Computed values

Task: estimate the r2SCAN result for cubic WMo<sub>2</sub>Cr [F-43m, No. 216].
Answer: mean net atomic charge of W from Bader analysis -0.29 e, mean net atomic charge of Mo from Bader analysis -0.01 e and mean net atomic charge of Cr from Bader analysis 0.31 e

Q: What does r2SCAN+rVV10 give for rhombohedral Y<sub>2</sub>S<sub>3</sub> [R-3c, No. 167]?
A: The mean net atomic charge of Y from Bader analysis is 2.06 e and the mean net atomic charge of S from Bader analysis is -1.37 e.